DFT results

GAM gives Li substituting for Au (next to 12 Pd) in Pd8Au3 in C2/m (1 in 9) a density of states within about 0.4 eV of the Fermi level of 1.392 states/eV per atom. HSEsol gives bismuth replacing lead (site 2 of 2) in Pb$_{6}$Se$_{5}$ in C2/m, monoclinic (1/18 substitution) a density of states within about 0.4 eV of the Fermi level of 0.201 states/eV per atom. r2SCAN gives N substituting for C (next to 6 Ti) in Ta2Ti3C5 in R-3m (1 in 20) a lattice constant a of 3.103 Å, a lattice constant c of 37.87 Å, a mean distance from the doped site to its 6 nearest neighbours of 2.176 Å and a change in volume per atom of -0.347 %. PBEsol gives neutral antisite platinum on the tantalum sublattice in TaMoCo$_{4}$Pt$_{2}$ in Amm2, orthorhombic (32-atom supercell, referenced to the pure elements) a formation energy of 2.4 eV. HISS gives a neutral oxygen vacancy in CaCoTeO$_{6}$ in P312, trigonal (supercell size: 27 atoms) a net spin moment of the cell of 3 μB and a largest spin moment on one atom of 1.709 μB. PBEsol gives a neutral Ca interstitial in Ca3Cu4 in R-3 (28-atom cell, Cu-rich) (remark: doubtful: the cell, or its vacuum, may be too small for this result) a formation energy of 0.3 eV. PET-MAD-S 1.6 (machine-learned potential) predicts that In$_{4}$AlP$_{2}$Sb$_{3}$ in C2, monoclinic has a bulk modulus of 53 GPa. HSE06 gives BiAs$_{3}$Se$_{6}$(010) in P2$_{1}$/m, monoclinic (7.7 Å thick layer) an electron affinity of 4.5 eV. PBEsol gives the (110) surface of Ti3MoRh2 in P4/mmm (4.4 Å film) a work function of 4.4 eV. HSE06 predicts that Ta$_{2}$RuN$_{3}$(10-10) in P-62m, hexagonal (17.7 Å thick layer) has a work function of 4.7 eV. LDA gives Sc$_{7}$NiI$_{12}$ in R-3, rhombohedral a calculated widest gap near the Fermi level of 0.456 eV and a calculated gap between filled and empty levels of 0.000 eV. LDA gives a neutral ruthenium vacancy (14-fold site) in Ru$_{3}$CuAl$_{4}$ in Pmmm, orthorhombic (supercell size: 32 atoms) a density of states within about 0.4 eV of the Fermi level of 0.368 states/eV per atom.